Q: What does RPBE ΔSCF on r²SCAN+rVV10 geometries give for a surface Cu atom (bonded to 8 Cu, and to N and Si of the adsorbate; level with the adsorbate-free surface's top heavy atom) beside reacted trisilylamine (split into H8NSi3 (on Cu) and H (on Cu)) on clean Cu(100) surface (adsorbate coverage of 0.99 per nm²) (remark: its lab check passed, but had no case like this; other products may be lower)?
A: The binding energy of the Cu 2p3/2 photoemission line (zero at the Fermi level, calibrated using one measured line) is 932.76 eV and the Cu 2p3/2 relative binding energy (substrate line set to zero) is -0.06 eV.